crystal & system & functional & remark & ideal coercive field from the steepest point of the switching energy profile, forward [MV/cm] & E_c,int from the path's maximum slope, backward direction [MV/cm] \\
\hline
AlN (wurtzite), Lu content 16.7% of cation sites & ε = -1% (biaxial), (0001) film, Al40Lu8N48 SQS supercell, collective wurtzite-to-wurtzite inversion via the layered-hexagonal geometry & DFT-LDA & the same calculation in r2SCAN+rVV10 missed its lab check; real films switch at far lower fields & 35.0 & 35.0 \\